With r²SCAN, we obtain for Hf migration by the interstitial mechanism in α-quartz SiO2 (P3221) (path: the lowest for long-range travel along one line, charge +4) (remark: depends on the cell's size; a rival form or path lies close; not checked against measurements) a migration barrier at a hydrostatic volume change of -1.5% of 1.099 eV, a migration barrier at a hydrostatic volume change of +1.5% of 1.033 eV, a migration barrier at -2% biaxial strain in the (001) plane of 1.323 eV, a migration barrier at +2% biaxial strain in the (001) plane of 0.762 eV, a migration barrier at -1% strain under uniaxial stress along [100] in the most favourable orientation of 1.135 eV and a migration barrier at +1% strain under uniaxial stress along [100] in the most favourable orientation of 1.035 eV.
With transition-state theory on RPBE//r2SCAN+rVV10, we obtain for the reaction Si3H8(g) → Si2H5* + SiH3* (dissociative adsorption) at two bonded surface atoms (bare Si and bare Si) on H/Si(110) surface, H-covered everywhere but the reaction site (1.25 nm² surface cell) (remark: r2SCAN+rVV10 missed its lab check on barriers; a lower path may exist) a log10 of the rate of crossing the barrier in s⁻¹ (from the gas at 1 Torr, per free site, 400 °C) of -5.4, a log10 of the rate of crossing the barrier in s⁻¹ (from the gas at 1 Torr, per free site, 600 °C) of -4.1, a log10 of the rate of crossing the barrier in s⁻¹ (from the gas at 1 Torr, per free site, 800 °C) of -3.2 and a log10 of the rate of crossing the barrier in s⁻¹ (from the gas at 1 Torr, per free site, 1000 °C) of -2.6.
Calculations on the gas-phase dissociative electron attachment e⁻ + Ta(tBu)F4 → Ta(tBu)F3 + F⁻ with B2GP-PLYP-D3(BJ)//ωB97X-D3(BJ) (remark: not checked against measurements) yield a thermochemical threshold energy at 0 K of 2.77 eV.
With B2GP-PLYP-D3(BJ)//ωB97X-D3(BJ), we obtain for gaseous SnF2Br (name: bromodifluorotin) (remark: not checked against measurements) a vertical ionization energy of 10.21 eV, an adiabatic ionization energy of 9.29 eV, a vertical electron affinity of 3.44 eV, an adiabatic electron affinity of 4.12 eV and an anion vertical detachment energy of 4.52 eV.
With harmonic transition-state theory on optB88-vdW//rev-vdW-DF2, we obtain for CHOH(a) → HCO(a) + H(a) on the Al-terminated (110) face of Al₃Ti (remark: the same calculation in rev-vdW-DF2 missed its lab check on barriers) a log10 of the forward rate constant in s⁻¹ (200 °C) of 8.1, a log10 of the forward rate constant in s⁻¹ (300 °C) of 8.9, a log10 of the forward rate constant in s⁻¹ (400 °C) of 9.4 and a log10 of the backward rate constant in s⁻¹ (300 °C, per site at unit coverages) of 2.6.
Calculations on a Zn atom (bonded to 2 O at 1.91 to 1.98 Å and 1 In at 2.76 Å; 1.6 Å from the defect's centre; 3.3 Å into the amorphous InGa3Zn2O8 from the interface) at an O vacancy (charge 0; 2.5 Å into the amorphous InGa3Zn2O8 from the interface) in a stack of amorphous HfO₂/amorphous InGa₃Zn₂O₈ heterostructure with r2SCAN ΔSCF on HSE06 geometries (remark: atoms' shifts narrowly missed their lab check; one small model of the interface) yield a core-level Zn 2p binding-energy shift (relative to the same atom without the defect) of 0.19 eV.
With r²SCAN, we obtain for a Zn atom (bonded to 4 O; 2.40 Å from the defect) at interstitial H (charge -1; as a hydroxyl; nearest metals Zn at 2.4 Å, In at 2.5 Å, Zn at 2.7 Å, Zn at 2.7 Å and In at 2.9 Å) in amorphous mixed oxide of indium, gallium and zinc in the atomic proportions 2:1:2 (remark: not checked against measurements; a learned potential made the glass; metals trap two of the electrons, and in HSE06 such forms are almost never as stable as charge +1; includes a lasting rearrangement of the glass; without the cell's charged background, about 0.2 eV higher per unit of positive charge; with the core hole its sign may differ) an initial-state Zn 1s binding-energy shift (relative to its element's mean in the defect-free film) of 0.04 eV and an initial-state Zn 1s binding-energy shift (relative to the same atom without the defect) of -0.02 eV.
Calculations on the gas-phase reaction MoCl2 → MoCl + Cl with ωB97M-V//PBE0-D3(BJ) yield a bond dissociation enthalpy at 298 K of 384.6 kJ/mol, a Gibbs energy of reaction at 298 K and 1 bar of 352 kJ/mol, a Gibbs energy of reaction at 500 K and 1 bar of 328 kJ/mol and a Gibbs energy of reaction at 700 K and 1 bar of 305 kJ/mol.
Calculations on rock salt GaN with Ca on 8.33% of the cation sites and Si on 8.33% of the cation sites (stress-free, one quasi-random Ga40Ca4Si4N48 cell) with r2SCAN+rVV10 yield a mean Bader charge of Ga of 1.72 e, a mean Bader charge of Si of 3.08 e, a mean Bader charge of Ca of 1.44 e and a mean Bader charge of N of -1.81 e.
With LAK on r2SCAN geometries, we obtain for an O atom (bonded to 4 In; 2.73 Å from the defect) at an O vacancy holding two H (charge +2; as one H on metal and a hydroxyl; the missing O was bonded to 1 In and 2 Zn; nearest metals Zn at 1.9 Å, In at 2.2 Å, Zn at 2.4 Å, In at 3.1 Å and Zn at 3.6 Å) in amorphous In-Ga-Zn oxide (In:Ga:Zn = 2:1:3) (remark: such values missed their lab check; a learned potential made the glass) a quadrupole coupling C_Q of ¹⁷O of -2.54 MHz.
With r²SCAN, we obtain for an O atom (neighbours Ga at 1.80 Å (which has 4 O), Zn at 1.96 Å (4 O), In at 2.12 Å (6 O); 3.21 Å from the defect) at interstitial H (charge -1; as H on metal; nearest metals Zn at 1.6 Å, In at 1.8 Å, In at 3.2 Å, In at 3.4 Å and Ga at 3.5 Å) in amorphous mixed oxide of indium, gallium and zinc in the atomic proportions 2:1:1 (remark: such values missed their lab check; a learned potential made the glass; usually not the lowest form at this charge; includes a lasting rearrangement of the glass) a quadrupole coupling C_Q of ¹⁷O of 4.63 MHz and a field-gradient asymmetry η of 0.76.
With HSE06 (partly with r2SCAN force constants) + T-matrix and Boltzmann transport, we obtain for rhodium replacing silicon in beta-CSi (defect charge +1, concentration 1e20 cm⁻³, carrier-phonon scattering not included) (remark: the same calculation in r2SCAN missed its lab check on dopants that give free carriers; the defect's scattering is probably a little low; may not be converged in the phonon mesh; from a small supercell, whose images affect the defect strongly) a lattice thermal conductivity at 300 K (with only the defect's force-constant change) of 378 W/(m K).
With ωB97X-D3(BJ), we obtain for gaseous SiHBrI⁺ (singlet, cation of: bromoiodosilyl radical) a zero-point energy of 0.293 eV.
Calculations on gaseous Mo(MeCp) (name: (methylcyclopentadienyl)molybdenum) with r2SCAN-D4//ωB97X-D3(BJ) yield a vertical ionization energy of 6.06 eV and an adiabatic ionization energy of 5.72 eV.
With RPBE, we obtain for H₂S adsorbed on the Ru(0001)(2×2)-O surface with O in hcp hollows at 1/4 ML (molecularly adsorbed at 0.99 per nm²) (remark: not checked against measurements) an adsorption energy (negative if bound) of -0.63 eV.
Calculations on the reaction O-H* + Hf(NEtMe)4 → O-Hf(NEtMe)3* + HNEtMe (first ligand exchange) on hydroxylated α-Al2O3(0001), with 5.1 terminal OH and 5.1 bridging OH per nm² (1.37 nm² surface cell) with HSE06-D3(BJ)//r2SCAN+rVV10 (remark: not checked against measurements) yield an adsorption energy before reaction (negative if bound) of -0.99 eV, a reaction energy (from the separated reactants to the separated products) of -1.56 eV, a reaction energy (from the separated reactants to the separated products, at the best site found) of -1.67 eV, a reaction energy (from the separated reactants to the adsorbed products, before desorption) of -1.98 eV and a desorption energy of the gaseous product of 0.42 eV.
With r2SCAN+rVV10 with HSE06 band edges, we obtain for a nitrogen interstitial defect in wurtzite CdSe (P6₃mc, #186) (remark: a lower state may be missing; such peaks were too low in GaN) an emission peak if radiative (hole capture at charge 0) of 0.42 eV.
With transition-state theory on rev-vdW-DF2//r2SCAN+rVV10 (no better than guessing on published processes), we obtain for the initial uptake of HfCl4 after the inhibitor butanoic acid (100 Pa; a layer with a one-molecule gap in each cell wherever it stays) on W(110) (clean) vs. a-SiO₂ (4.1 OH nm⁻²) (precursor pressure at the surface 10 Pa) (remark: this method missed its lab check on sticking probabilities; first steps on ideal surfaces, not a film's selectivity; one patch of a glass that a learned potential made; the limits are for a further step that takes 1 s or no time; the slab has a lower form; this approach missed its lab check on selectivity; uptake on SiO2 is rough; uptake on W(110) is rough) a lower limit of log10 of the uptake rate on W(110) over that on SiO2 (350 °C) of -2.1 and a upper limit of log10 of the uptake rate on W(110) over that on SiO2 (350 °C) of 0.0.
Calculations on gaseous BMeF2 (name: difluoro(methyl)borane) with B2GP-PLYP-D3(BJ)//ωB97X-D3(BJ) (remark: a structure keeps a stray imaginary mode) yield an adiabatic ionization energy of 11.72 eV.
With LAK on r2SCAN geometries, we obtain for an O atom (bonded to 2 In and 2 Zn; 3.93 Å from the defect) at an O vacancy holding one H (charge +1; as H on metal; the missing O was bonded to 1 In, 2 Ga and 1 Zn; nearest metals Ga at 2.0 Å, Ga at 2.0 Å, Zn at 2.1 Å, In at 2.4 Å and Zn at 3.7 Å) in amorphous InGaZnO4 of low density (5.24 g/cm³) (remark: such values missed their lab check; a learned potential made the glass; the structure isn't a minimum in HSE06) a quadrupole coupling C_Q of ¹⁷O of 2.21 MHz.
Calculations on dissociative electron capture by gaseous ZnH(NH₂) to form the ZnH⁻ anion and neutral NH₂ with r2SCAN-D4//ωB97X-D3(BJ) (remark: not checked against measurements) yield a thermochemical threshold energy at 0 K of 2.70 eV.
Calculations on a Zn atom (bonded to 4 O at 1.90 to 2.04 Å) in amorphous In-Ga-Zn oxide (In:Ga:Zn = 4:2:3) (defect-free, quenched sample 5) with r²SCAN (remark: such values missed their lab check; a learned potential made the glass) yield a quadrupole coupling C_Q of ⁶⁷Zn of 23.0 MHz and a field-gradient asymmetry η of 0.25.
With scalar-relativistic CCSD(T), we obtain for an isolated neutral Ti–Sr atom pair (head-on impact, CM-frame energies, lowest electronic state obtained) (remark: not checked against measurements) a distance of closest approach (at 10 eV) of 1.663 Å, a distance of closest approach (at 30 eV) of 1.368 Å, a distance of closest approach (at 100 eV) of 1.066 Å, a distance of closest approach (at 300 eV) of 0.815 Å and a distance of closest approach (at 1000 eV) of 0.566 Å.
With optB88-vdW//r2SCAN+rVV10, we obtain for (ethylcyclopentadienyl)(pyrrolyl)ruthenium adsorbed on bare Co(0001) (0.84 nm² cell) (remark: not checked against measurements; crowded by its periodic images; the adsorbed molecule has a nearly broken bond) a molecular adsorption energy (negative if bound) of -2.78 eV.
With DFT-LDA, we obtain for zinc blende ZnO with uncompensated vacancies on 4.17% of the O sites (fully relaxed Zn₄₈O₄₆ supercell) (remark: not checked against measurements) an energy relative to the wurtzite phase of 13.6 meV per formula unit.
Calculations on the reaction C2H3O2* + H2 → AcOH + H* at a full inhibitor layer of acetic acid (bound by AcOH + NH2* → C2H3O2* + NH3; 4.3 per nm²) on amorphous Si₃N₄ film surface with NH₂ and NH site densities of 4.3 and 4.3 nm⁻², respectively (1.16 nm² surface unit cell, gas-phase pressure of 10 Pa) with transition-state theory on rev-vdW-DF2//r2SCAN+rVV10 (remark: r2SCAN+rVV10 missed its lab check on layers' densities and losses; its edge-sharing tetrahedra may be unusually reactive; one patch of a glass that a learned potential made; the loss may only thin the layer; the slab has a lower form) yield a log10 of the net rate per site in s⁻¹, ignoring competing reactions (150 °C) of -21.1, a log10 of the net rate per site in s⁻¹, ignoring competing reactions (250 °C) of -16.8, a log10 of the net rate per site in s⁻¹, ignoring competing reactions (350 °C) of -13.8 and a log10 of the net rate per site in s⁻¹, ignoring competing reactions (450 °C) of -11.7.
Calculations on N on O's site in amorphous In-Zn oxide (In:Zn = 1:1) (at an O site originally bonded to Zn at 1.96 Å, In at 2.09 Å, In at 2.14 Å, Zn at 2.22 Å) with HSE06 (relaxed in HSE06) (remark: a learned potential made the glass; not checked against measurements, and a related check on crystals missed; one site in one model; includes a lasting rearrangement of the glass) yield a transition level below conduction band (+1/0) of 0.32 eV, a transition level above valence band (+1/-1) of 1.84 eV and a transition level above valence band (+1/0) of 1.80 eV.
With r2SCAN+rVV10, we obtain for HfI₄-adsorbed hydroxylated m-HfO₂ (1̄11) surface, 2.3 bridging and 2.3 terminal OH groups/nm² (molecularly adsorbed at 0.76 per nm²) (remark: at best metastable, as a reacted form is lower in r2SCAN+rVV10; a bond of the surface opens) a deformation energy of the surface of 2.40 eV, a deformation energy of the adsorbate of 2.28 eV, an interaction energy of the deformed adsorbate and surface of -7.60 eV, a nonlocal dispersion term of the adsorption energy of -0.86 eV, a zero-point energy change on adsorption of 0.02 eV and a highest harmonic wavenumber of the adsorbate of 190 cm-1.
Calculations on a Cl atom (bonded to Ta; Cl-Ta 2.30 Å) of intact adsorbed TaCl5 on Mo(110), with half a layer of O in threefold hollows (2×1) (coverage 0.89 per nm²) with r2SCAN+rVV10 (remark: at best metastable, as a reacted form is lower) yield a height above the adsorbate-free surface's top heavy atom of 4.0 Å.
With r2SCAN+rVV10, we obtain for the reaction Hthd → C11H19O2* + H* (by C-H scission; Hthd = 2,2,6,6-tetramethyl-3,5-heptanedione (enol)) on bare Cu(111) surface (1.48 nm² supercell) a C-H distance at the transition state (a bond that the reaction breaks) of 1.78 Å and a lower bound on the transition state's imaginary frequency of 811 cm-1.
With PBE0-D3(BJ)//ωB97X-D3(BJ), we obtain for the gas-phase electron-impact dissociative ionization e + C₂HF → C₂F⁺ + H + 2e (parent molecule: fluoroacetylene) a thermochemical threshold energy at 0 K of 16.66 eV.
Calculations on the gas-phase dissociative ionization e⁻ + AlMeBr → AlBr + CH3⁺ + 2 e⁻ with PBE0-D3(BJ)//ωB97X-D3(BJ) (remark: not checked against measurements) yield a thermochemical threshold energy at 0 K of 11.57 eV.